β-NaO3V (Pnma, #62) by r2SCAN+rVV10 → G-modulus 24 GPa, elastic modulus 60 GPa
Cu6ZrO8 (Fm-3m) by DFT (r2SCAN) → G-modulus 43 GPa, elastic modulus 117 GPa
MgSn2Sb2 (Cmc21) by r2SCAN+rVV10 → G-modulus 15 GPa, elastic modulus 39 GPa
Zn4Se3S (R3m) by DFT (r2SCAN) → G-modulus 31 GPa, elastic modulus 81 GPa
Ge8Pd21 (I41/a, #88) by DFT (r2SCAN) → G-modulus 33 GPa, elastic modulus 94 GPa
DyAl2 (Fd-3m) by DFT (r2SCAN) → G-modulus 67 GPa, elastic modulus 161 GPa
Co4Pt5 (I4/mmm, #139) by DFT (r2SCAN) → G-modulus 97 GPa, elastic modulus 257 GPa
Al3C8Nb12 (P63/mcm, #193) by DFT (r2SCAN) → G-modulus 143 GPa, elastic modulus 351 GPa
alpha-BeO4S by r2SCAN+rVV10 → G-modulus 38 GPa, elastic modulus 86 GPa
AlCo4Ge3 (R3, #146) by DFT-PBEsol → G-modulus 88 GPa, elastic modulus 228 GPa
TiSnO4 (Cmmm) by r2SCAN+U → G-modulus 109 GPa, elastic modulus 281 GPa
BaBiPd (Pnma, #62) by DFT (r2SCAN) → G-modulus 21 GPa, elastic modulus 54 GPa
Th2S3-type O3Ti2 by r2SCAN+rVV10 → G-modulus 167 GPa, elastic modulus 415 GPa [lab value: O3Ti2 (R-3c): shear modulus 94.5 GPa]
AlBe4Ir (F-43m, #216) by r2SCAN+rVV10 → G-modulus 185 GPa, elastic modulus 422 GPa
Gd3O16V4Y (C222, #21) by r2SCAN+U → G-modulus 50 GPa, elastic modulus 133 GPa
MnPd4 (I4/m) by DFT (r2SCAN) → G-modulus 53 GPa, elastic modulus 144 GPa